Computed values

compound; system; theory; remark; result
Co diffusion along the (11-21)[1-100] symmetric tilt grain boundary in hcp Ru; -; RPBE; the same calculation in r2SCAN missed its lab check; "activation energy for migration of the Co–vacancy pair on Ru sites along [1-100] 1.38 eV; activation energy for migration of the Co–vacancy pair on Ru sites along [11-2-6] 1.38 eV"
diffusion of Co along the Ru(0001)–TiN(111) coincidence boundary, TiN being Ti-terminated; 16:13 lattice match, 13.9° rotation, strains of 0.3% and 0.3% in TiN; RPBE; "the same calculation in r2SCAN missed its lab check; an idealized interface"; "activation energy for migration of the Co–vacancy pair on Ru sites along [2-1-10] 2.26 eV; activation energy for migration of the Co–vacancy pair on Ru sites along [01-10] 2.26 eV; Co interstitial(cy) migration barrier along [2-1-10] 1.88 eV; Co interstitial(cy) migration barrier along [01-10] 1.88 eV"